Calculated properties

[PBEsol+D3] In4SeS3 [P1, No. 1], +0.75% biaxial strain parallel to (001): effective mass of electrons = 0.28 m_0